amorphous Ta50Nb35La15 oxide / r2SCAN+rVV10 (remark: a learned potential made the glass; this method failed its lab check; its conductivities tend to be low) / κAF(300 K): 0.656 W/m-K / thermal diffusivity at 300 K: 0.303 mm²/s
Ge₂₈Sb₁₆Te₂₉Se₂₇ glass / r2SCAN+rVV10 (remark: a learned potential made the glass) / electronic dielectric constant εel: 14.4 / static relative permittivity: 28.3
amorphous Al74Si26 oxynitride with 11% N / r2SCAN+rVV10 (remark: a learned potential made the glass; this method failed its lab check; its conductivities tend to be low) / 600 K thermal conductivity by the Allen-Feldman (AF) method: 1.65 W/m-K
Al₂₈.₅₇Mg₁₄.₂₉O₅₇.₁₄ glass (at.%), substitutional yttrium on the aluminum site, mean over sites / HSE06 (remark: this method missed its lab check; a learned potential made the glass; only 2 of 6 sites gave a value) / E_vert(+1→0) referenced to the valence band maximum: 1.89 eV / vertical trap depth below the conduction band edge for q = +1 → 0: 3.46 eV / E_vert(-1→0) referenced to the valence band maximum: 4.02 eV / vertical trap depth below the conduction band edge for q = -1 → 0: 1.23 eV
Al₂₅Hf₁₂.₅O₆₂.₅ glass (at.%), substitutional sulfur on the oxygen site, mean over sites / r2SCAN (remark: the same calculation in HSE06 failed its lab check; a learned potential made the glass) / (+1/+2) CTL above the VBM: 1.51 eV / (0/+1) CTL above the VBM: 0.81 eV / acceptor ionization energy (-1/0): 4.45 eV / (0/+2) CTL above the VBM: 1.16 eV
Y₁₈.₁₈Hf₁₈.₁₈O₆₃.₆₄ glass (at.%) / r2SCAN+rVV10 (remark: a learned potential made the glass; this method failed its lab check; its conductivities tend to be low) / 600 K thermal conductivity by the Allen-Feldman (AF) method: 0.953 W/m-K
Zr₅₄Ti₂₁Fe₁₈Ni₇ glass / r2SCAN (remark: a learned potential made the glass; this method failed its lab check) / κL(300 K): 0.64 W/m-K
amorphous Si4O5N2, O vacancy, mean over sites / HSE06 (remark: this method failed its lab check in oxides; a learned potential made the glass; HSE06 spreads holes too much in silica; only 3 of 6 sites gave a value) / effective correlation energy U_eff at q = 0: 4.84 eV